{"formula": "Ni5O8", "sg": "R-3m", "case": "(0001) surface", "xc": "r2SCAN+U+rVV10", "electron affinity (semilocal DFT) [eV]": 4.72, "ionization potential (semilocal DFT) [eV]": 5.63}